Computed values

amorphous InGaZnO4 with 6.9 OH per nm², Ta atom (in C6H19N3OTa; bonded to O and 3 N, and to 2 O of the surface) of the adsorbed product of the step O-Ta(NMe2)4* + H2O → O-Ta(NMe2)3(OH)* + HNMe2 (earlier: Ta(NMe2)5 binds at O-H and loses NMe2 as HNMe2), coverage 0.86 per nm² by r2SCAN+rVV10 (remark: one small patch, and a learned potential made the glass; the surface is metastable, as it has a lower form; the product may have lower forms) -> tantalum–oxygen bond length 1.95 Å, shortest Ta–N bond 2.00 Å, maximum Ta–N bond length 2.43 Å, length of the shortest bond from tantalum to surface oxygen 2.00 Å, maximum Ta–O bond distance to the substrate 2.04 Å, z − z(top heavy atom of the adsorbate-free surface) 1.0 Å